Computed values

alpha-cristobalite SiO$_{2}$ (101) surface, single silanol coverage 4.9 /nm², reaction O-Mn(EtCp)* + HCOOH → O-Mn(O2CH)* + EtCpH (co-reactant's ligand exchange; following O-H* + Mn(EtCp)2 → O-Mn(EtCp)* + EtCpH; the grafted Mn is bonded to one O and one OH of the surface), cell cross-section 1.63 nm² parallel to the surface by r2SCAN+rVV10 -> Mn-O bond length of the newly formed bond in the product 2.00 Å